Computed values

[RPBE on rescaled r2SCAN geometries] copper (Fm-3m, #225), Al_Cu–W_Cu defect pair, 108-site cell, d_pair = 3.55 Å, site-to-site distance 3.57 Å, 4 host neighbors in common (remark: the same calculation in r2SCAN missed its lab check on indium's pairs in Cu and Ag; may not be converged with the k-mesh): binding energy of the complex (positive if association is favoured) = 0.054 eV